Calculated properties

| Formula | System | Method | Remark | Mean polar displacement of Sr along a [Å] | Mean polar displacement of Sr along b [Å] | Mean polar displacement of Sr along c [Å] | Ionic polarization from formal charges [μC/cm²] |
|---|---|---|---|---|---|---|---|
| B1 SrO with 4 substitutional Ba on the Sr sublattice per 16-formula-unit supercell | single SQS, zero stress, space group P1, pseudocubic axes with a ≤ b ≤ c | LDA | not checked against measurements; includes local shifts around the defects | 0.000 | 0.001 | 0.000 | 0.2 |
| B1 SrO with 8 substitutional Ba on the Sr sublattice per 16-formula-unit supercell | single SQS, zero stress, space group P1, pseudocubic axes with a ≤ b ≤ c | r2SCAN+rVV10 | not checked against measurements; includes local shifts around the defects | 0.002 | 0.002 | 0.002 | 0.5 |